r2SCAN gives K2CdSnS4 (I-42m) (at 6 GPa) an average volume per atom of 22.0 Å³ per atom.
HSE06 gives TiCo<sub>3</sub>Ga<sub>4</sub> (P4/mmm) (remark: without LO-TO splitting) an ω<sub>max</sub>(Γ) of 268 cm-1.
LDA predicts that Au3Ag4 (Immm) (+2.4% uniaxial strain along [010]) has an average DOS within approximately ±0.2 eV of the Fermi level of 0.247 states/eV per atom.
HSE06 gives La<sub>2</sub>PdSi (Amm2) an average DOS within approximately ±0.2 eV of the Fermi level of 0.302 states/eV per atom and a mean carrier speed at the Fermi energy of 2.610 10⁵ m/s.
r2SCAN gives Ba<sub>3</sub>Al<sub>2</sub>MoO<sub>9</sub> (P-3m1) a static relative permittivity of 61.0.
r2SCAN gives GaAl2BN4 (I-4) (at 6 GPa) an a-axis lattice constant of 4.197 Å, a c-axis length of 8.317 Å, a calculated density of 4.319 g/cm³, an average nearest-neighbor distance of 1.716 Å, a minimum first-shell distance around N of 1.613 Å and a longest N–X distance (X = first-shell neighbor) of 1.613 Å.
PBEsol gives HZnOF (Pnma) (+4.5% shear strain between [100] and [010]) an E(ε) − E(0) of 1.788 meV per atom and a shear stress σ<sub>s</sub> of 1.357 GPa.
MACE-MPA-0 (machine-learned potential) gives triclinic ordered Al₀.₅In₀.₅GaS₂Se (P1) (under uniaxial strain of +2.4% in the [010] direction, other dimensions fixed) (remark: without LO-TO splitting) an ω<sub>max</sub>(Γ) of 395 cm-1.
r2SCAN gives NiFe2ZnN (P4/mmm) an average volume per atom of 10.8 Å³ per atom.
HSE06 gives Cd2PtO4 (Pbam) a calculated band gap of 2.04 eV.
SCAN+rVV10 gives ZnIn<sub>2</sub>S<sub>2</sub>Se<sub>2</sub> (P1) a formation energy of -0.75 eV per atom.
PBEsol gives Si<sub>2</sub>GeP<sub>4</sub> (Imma) an average DOS within approximately ±0.4 eV of the Fermi level of 0.397 states/eV per atom, a G<sub>VRH</sub> of 22.90 GPa, a VRH-averaged elastic modulus E of 63.92 GPa, a highest Γ-point phonon frequency of the simulation cell of 435.2 cm-1, a mixing energy relative to Ge<sub>3</sub>P<sub>4</sub> and Si<sub>3</sub>P<sub>4</sub> in the Fd-3m structure of 22.12 meV per atom and a VRH Poisson's ratio of 0.395.